DFT results

Crystal	System	Theory	Remark	Principal ²⁷Al hyperfine value (smallest in size) [MHz]	Principal ²⁷Al hyperfine value (middle in size) [MHz]	Principal ²⁷Al hyperfine value (largest in size) [MHz]
wurtzite AlN	vacancy on the aluminum sublattice ($\mathrm{V_{Al}}$), charge -1, spin 1, about Cs symmetry, nucleus: Al with 4 N at 1.87 to 1.89 Å, 1.87 Å from the atom with the most spin, mean of 2 alike	HSE06	the isotropic part lacks core polarization	-13.2	-14.7	-15.1